Compound  Space group  Method  Remark  HfSiO4–SnSiO4 mixing energy (Fmmm endmembers as reference) [meV/atom]
HfSnSi2O8  Fmm2  DFT (r2SCAN)  doubtful: the cell and its end members may not have kept one structure  -11.66